First-principles data

low-density amorphous InGaZnO4 (4.75 g/cm³), O atom (bonded to 1 In, 1 Ga and 1 Zn; 3.40 Å from the defect) at an O vacancy (charge +2; the missing O was bonded to 1 In and 2 Ga; nearest metals In at 2.5 Å, Ga at 2.6 Å, Ga at 2.8 Å, Zn at 3.3 Å and Zn at 3.3 Å); HSE06 on r2SCAN geometries (remark: such values missed their lab check; a learned potential made the glass); ¹⁷O C_Q 6.31 MHz
a-In–Ga–Zn–O with cation ratio In:Ga:Zn = 2:1:1, O atom (bonded to 2 In and 1 Zn at 1.88 to 2.07 Å), defect-free, quenched sample 5; LAK on r2SCAN geometries (remark: such values missed their lab check; a learned potential made the glass); ¹⁷O C_Q 4.18 MHz